{"compound": "SrCuZnGa2", "space_group": "I-4m2", "method": "DFT-PBEsol", "remark": "without LO-TO splitting", "ω_max(Γ) [cm-1]": 205}
{"compound": "rhombohedral AuPtLaZn", "space_group": "R3m, rhombohedral", "system": "cell parameters taken from MgLaPtAu", "method": "DFT-r2SCAN", "electronic density of states near the Fermi level (within about 0.2 eV) [states/eV per atom]": 0.453, "Fermi-surface average of vF [10⁵ m/s]": 6.109, "direction-averaged Drude plasma frequency [eV]": 4.850, "in-plane Drude plasma frequency [eV]": 5.384, "c-axis Drude plasma frequency [eV]": 3.550, "orientationally averaged ρλ figure of merit [10⁻¹⁶ Ω m²]": 15.00}
{"compound": "Ge8SiC", "space_group": "Imm2", "system": "-3.6% biaxial strain in the (001) plane", "method": "DFT-PBEsol", "lowest q = 0 optical phonon frequency ν_opt (minus sign if imaginary) [cm-1]": 53.61}
{"compound": "orthorhombic Al2BAs3", "space_group": "Imm2, orthorhombic", "system": "(100) plane strained biaxially by +1%, remaining dimensions unchanged", "method": "DFT-PBEsol", "average nearest-neighbor distance [Å]": 2.225, "d_min(Al–first shell) [Å]": 2.435, "maximum distance from Al to its first-shell neighbors [Å]": 2.484}